First-principles data

r2SCAN gives CaCuP2O7 [P21/c] (at 300 K) a lattice thermal conductivity κ$_{L}$ of an individual 100 nm crystallite along the a axis of 2.0 W m⁻¹ K⁻¹, a κ$_{L}$ ∥ b (within one 100 nm grain) of 2.6 W m⁻¹ K⁻¹ and a lattice thermal conductivity along the c axis within a single 100 nm grain of 2.3 W m⁻¹ K⁻¹. r2SCAN predicts that Cu$_{3}$AsSe$_{2}$S$_{2}$ [Fmm2, No. 42] has a d$_{NN}$(Cu–S) of 2.26 Å, a d$_{NN}$(As–S) of 2.31 Å and a d$_{NN}$(Cu–Se) of 2.40 Å.